{"formula": "MgPd₂In", "sg": "Fm-3m", "case": "lattice parameters set to TiPd₂In values", "xc": "DFT-PBEsol", "remark": "without LO-TO splitting", "top zone-centre optical mode [cm-1]": 259}
{"formula": "ordered Ba₂Si₀.₅Ge₀.₅S₂Se₂", "sg": "Pm", "case": "uniaxial strain ∥ [010]: -1.5%", "xc": "DFT (r2SCAN)", "longest Ba bond length in the first coordination shell [angstrom]": 4.091, "average lateral strain [%]": 0.376}
{"formula": "L12 TiRh₃", "case": "uniaxial strain ∥ [001]: -3%", "xc": "WC", "density of states within about 0.2 eV of the Fermi energy [states/eV per atom]": 0.938, "average Fermi velocity [10⁵ m/s]": 4.002}
{"formula": "Li₂TlAs", "sg": "Fm-3m", "xc": "DFT-PBEsol", "ΔHf [eV per atom]": -0.42}